MgTiPdIn (#99) | HSEsol (remark: doubtful) | Fermi-surface average of vF: 5.223 10⁵ m/s
L12 CrPt₃ (#221), -1.5% biaxial strain parallel to (001) | DFT-PBEsol (remark: doubtful) | Fermi-surface average of vF: 3.007 10⁵ m/s
CdSbP (#156) | hybrid DFT (HSE06) (remark: doubtful) | Fermi-surface average of vF: 8.211 10⁵ m/s
InSnSb2 (Cmmm), on the lattice of AuSnSb2 | mBEEF (remark: doubtful) | Fermi-surface average of vF: 9.604 10⁵ m/s
W₃Cr (#225) | revTPSS (remark: doubtful) | Fermi-surface average of vF: 4.040 10⁵ m/s
HgYAuGa (#216) | DFT-PBEsol (remark: doubtful) | Fermi-surface average of vF: 8.668 10⁵ m/s
Sr₂OsGa (#160) | r²SCAN+SOC (remark: doubtful) | Fermi-surface average of vF: 3.585 10⁵ m/s
SrNi₂Cd (#166) | hybrid DFT (HSE06) (remark: doubtful) | Fermi-surface average of vF: 6.858 10⁵ m/s
VPt3 (Pm-3m), -1.5% uniaxial strain along [001] | DFT-PBEsol (remark: doubtful) | Fermi-surface average of vF: 2.510 10⁵ m/s
hexagonal nickel(II) sulfide | BLYP (remark: doubtful) | Fermi-surface average of vF: 3.175 10⁵ m/s
NiAs-type scandium monotelluride, under uniaxial strain of +3% in the [112̄0] direction, other dimensions fixed | r²SCAN+SOC (remark: doubtful) | Fermi-surface average of vF: 2.791 10⁵ m/s
CuRh₂Pt (#139) | DFT (r2SCAN) | Fermi-surface average of vF: 2.851 10⁵ m/s | unscreened plasma energy averaged over polarisation directions: 4.593 eV | in-plane Drude plasma frequency: 5.168 eV | bare c-axis plasma frequency ωp,c: 3.145 eV | (ρλ)_avg over directions: 9.802 10⁻¹⁶ Ω m² | in-plane ρλ product: 8.239 10⁻¹⁶ Ω m²
MgScCuPt (#99) | DFT (r2SCAN) (remark: doubtful) | Fermi-surface average of vF: 5.986 10⁵ m/s
MgScPdSn (#216) | BLYP (remark: doubtful) | Fermi-surface average of vF: 5.321 10⁵ m/s
HfTi2In (P4/mmm) | TM (remark: doubtful) | Fermi-surface average of vF: 2.103 10⁵ m/s
Cu3Au-type PtCu₃, external pressure of 3 GPa | DFT (r2SCAN) (remark: doubtful) | Fermi-surface average of vF: 5.970 10⁵ m/s
AlAgZn (#187) | DFT (r2SCAN) (remark: doubtful) | Fermi-surface average of vF: 8.543 10⁵ m/s
AuCuAg (#156) | r²SCAN-L (remark: doubtful) | Fermi-surface average of vF: 10.72 10⁵ m/s
nickel trifluoride (#221), with the lattice vectors of TiF₃ | MS1 | Fermi-surface average of vF: 4.939 10⁵ m/s | spin polarization near the Fermi level: 93.79 %
MgScPtRh (F-43m) | rSCAN | Fermi-surface average of vF: 4.177 10⁵ m/s
Au2InSn (R3m) | r²SCAN+D3(BJ)-ATM (remark: doubtful) | Fermi-surface average of vF: 10.95 10⁵ m/s
Zr₃Zn (#47) | hybrid DFT (HSE06) (remark: doubtful) | Fermi-surface average of vF: 3.087 10⁵ m/s
ordered Hf₀.₅Zr₀.₅Mo (#225), with the lattice vectors of HfTaMo₂ | DFT (r2SCAN) | Fermi-surface average of vF: 4.742 10⁵ m/s | unscreened plasma energy averaged over polarisation directions: 8.720 eV | (ρλ)_avg over directions: 3.870 10⁻¹⁶ Ω m²
L1₂-ordered Pt₃Ag, +0.8% biaxial strain parallel to (001) | WC | Fermi-surface average of vF: 4.177 10⁵ m/s
MgY2Rh (P4/mmm) | LAK (remark: doubtful) | Fermi-surface average of vF: 3.972 10⁵ m/s
Zn2PtAg (P4/mmm) | r²SCAN-L (remark: doubtful) | Fermi-surface average of vF: 9.320 10⁵ m/s
IrAu3 (Pm-3m), on the lattice of IrPd3 | r²SCAN-L | Fermi-surface average of vF: 4.493 10⁵ m/s
ordered Ta₀.₅Nb₀.₅Mn (#123), with the lattice vectors of HfNbMn₂ | rev-vdW-DF2 (remark: doubtful) | Fermi-surface average of vF: 4.436 10⁵ m/s
Ta₂ZnAl (#139) | hybrid DFT (HSE06) (remark: doubtful) | Fermi-surface average of vF: 5.765 10⁵ m/s
LaSc₃ (#65) | BEEF-vdW (remark: doubtful) | Fermi-surface average of vF: 1.801 10⁵ m/s
Ti2WPt (Fm-3m) | r²SCAN+rVV10 | Fermi-surface average of vF: 3.580 10⁵ m/s
Sr2NiCu (R3m), on the lattice of Sr2AuCu | DFT (r2SCAN) (remark: doubtful) | Fermi-surface average of vF: 3.857 10⁵ m/s | bare c-axis plasma frequency ωp,c: 3.479 eV | ρ × λ parallel to the c axis: 23.41 10⁻¹⁶ Ω m²